Computed values

Compound	Case	Theory	Shortest interfacial Zr-Cu bond, adsorbate Zr to substrate Cu [angstrom]
Cu(100) with adsorbed ZrCl4 and no other surface species or termination layer	molecular adsorbate, areal density 0.99 nm⁻²	vdW-DF2	2.58